DFT (PBE) run on 4H-SiC (P6₃mc), starting from the P63mc structure finished: relative energy vs. the R3m polymorph = -0.06 meV atom⁻¹